Calculated properties

Formula, Symmetry, Case, Method, Result
V3P, P42/n, -, DFT-r2SCAN, bulk modulus B 214 GPa
MgZnSiO4, Pnma, -, DFT-r2SCAN, V/N 10.5 Å³/atom
Mg4In2N, I41/amd, -, DFT-r2SCAN, bulk modulus B 66 GPa
La2AlRhO6, R-3, (10-14) surface, DFT-r2SCAN, surface energy σ 1.47 J/m^2